Calculated properties

Within transition-state theory on HSE06-D3(BJ)//r2SCAN+rVV10 with a CCSD(T) cluster correction, the reaction N-SiH2(NEt2)* + NH2 → N-SiH2(NH2)* + NEt2 (ligand's substitution by a radical; following N-H* + SiH2(NEt2)2 → N-SiH2(NEt2)* + HNEt2; the grafted Si is bonded to one NH of the surface) on β-Si3N4(0001) surface with 6.0 NH2/nm² and 6.0 NH/nm² (1.50 nm² cell) (remark: not checked against measurements) is found to have a common logarithm of the barrier-crossing frequency per free site, in s⁻¹, from the gas at 1 Torr and 100 °C of -0.7, a common logarithm of the barrier-crossing frequency per free site, in s⁻¹, from the gas at 1 Torr and 200 °C of -0.2, a common logarithm of the barrier-crossing frequency per free site, in s⁻¹, from the gas at 1 Torr and 300 °C of 0.2, a common logarithm of the barrier-crossing frequency per free site, in s⁻¹, from the gas at 1 Torr and 400 °C of 0.5, a log10 of the rate constant in s⁻¹ from the start of the path at 100 °C of 5.9 and a log10 of the rate constant in s⁻¹ from the start of the path at 200 °C of 7.0.